First-principles data

CaPd4Sb2 (space group P4_2/mnm, tetragonal), (211) facet, slab: large by the study of adsorption in BEEF-vdW (on RPBE's structures) => BEEF-vdW ensemble uncertainty in the O adsorption energy 0.27 eV
Ho3Ag4Sn4 (space group Immm, orthorhombic), (121) facet by the study of adsorption in BEEF-vdW (on RPBE's structures) => BEEF-vdW ensemble uncertainty in the O adsorption energy 0.36 eV, BEEF-vdW ensemble spread in ΔE_ads(OOH) 0.35 eV, BEEF-vdW ensemble uncertainty in the adsorption energy difference between O and OOH 0.20 eV
HfTi2 (space group P6/mmm, hexagonal), (10-11) facet, slab: large by the study of adsorption in BEEF-vdW (on RPBE's structures) => BEEF-vdW ensemble uncertainty in the O adsorption energy 0.28 eV
Sc5Zr3N8 (space group R-3m, rhombohedral), (01-12) facet by the study of adsorption in BEEF-vdW (on RPBE's structures) => BEEF-vdW ensemble uncertainty in the O adsorption energy 0.45 eV
WCr (space group Cmmm), (010) surface by the study of adsorption in BEEF-vdW (on RPBE's structures) => BEEF-vdW ensemble uncertainty in the O adsorption energy 0.18 eV, BEEF-vdW ensemble uncertainty in the N adsorption energy 0.22 eV, BEEF-vdW ensemble standard deviation of E_ads(N) − E_ads(O) 0.28 eV
AlTi4N3 MAX phase, (0001) facet, slab: large by the study of adsorption in BEEF-vdW (on RPBE's structures) => BEEF-vdW ensemble uncertainty in the O adsorption energy 0.37 eV
CaAl2Ge2 (space group P-3m1), (10-11) surface, slab: large by the study of adsorption in BEEF-vdW (on RPBE's structures) => BEEF-vdW ensemble uncertainty in the O adsorption energy 0.54 eV
Fe2Al3 (space group I4/mmm), (001) surface by the study of adsorption in BEEF-vdW (on RPBE's structures) => BEEF-vdW ensemble uncertainty in the O adsorption energy 0.33 eV, BEEF-vdW ensemble uncertainty in the N adsorption energy 0.28 eV, BEEF-vdW ensemble standard deviation of E_ads(N) − E_ads(O) 0.28 eV